Simulation summary

tetragonal Zr2SrBaO6 in I-42m, No. 121 was studied in LDA, where its average electron effective mass equals 0.69 m0.